Simulation summary

| Crystal | Symmetry | Functional | Result |
|---|---|---|---|
| BaCuCrTe3 | P21/m, monoclinic | r2SCAN+rVV10 | B/G ratio 1.84; longitudinal wave velocity 3.40 km s⁻¹; sound velocity v_T (shear mode) 1.91 km s⁻¹; average speed of sound 2.12 km s⁻¹; Θ_D 208 K; glass limit of κ_lat 0.43 W/(m·K) |
| V2CSe2 | P-3m1, trigonal | r2SCAN+rVV10 | λ at the reflectance dip 400 nm; reflectivity at the dip wavelength 43 % |